- CrSb2 (space group Pnn2), ε_[010] = -3.6%, uniaxial: PBEsol distance from Cr to its farthest first-shell neighbor 2.658 Å, mean lateral strain ε_lat 0.889 %
- TaWCr2P4 (space group Amm2), at 9 GPa: r2SCAN distance from Cr to its farthest first-shell neighbor 2.351 Å, relative volume variation -3.883 %
- NbCr2Si6 (space group C222), (001) in-plane biaxial strain of -2%: PBE distance from Cr to its farthest first-shell neighbor 2.627 Å, ε_zz (z normal to the (001) plane) 0.983 %
- Zr2Ti2CrN5 (space group Immm): PBEsol distance from Cr to its farthest first-shell neighbor 2.183 Å
- CuCrSnS4 (space group Imma): PBEsol distance from Cr to its farthest first-shell neighbor 2.411 Å
- WCr3O8 (space group Cmmm), (001) in-plane biaxial strain of +0.8%: PBEsol distance from Cr to its farthest first-shell neighbor 1.975 Å, ε_zz (z normal to the (001) plane) -0.596 %
- CsCrP2Se7 (space group C2), +1% uniaxial strain along [100]: PBE distance from Cr to its farthest first-shell neighbor 2.562 Å, mean lateral strain ε_lat -0.299 %
- MoCrSb4 (space group P2/m), -0.5% biaxial strain in the (001) plane: PBEsol distance from Cr to its farthest first-shell neighbor 2.695 Å, ε_zz (z normal to the (001) plane) 0.341 %